First-principles data

When triclinic AsPS4 (P-1) is calculated with r²SCAN+rVV10 shifted to the HSE06 gap, the n∞ is 2.47, the ε∞ is 6.12, the refractive index at 589 nm is 2.64, the long-wavelength Δn is 0.192, the birefringence Δn at 589 nm is 0.248 and the V-number is 12.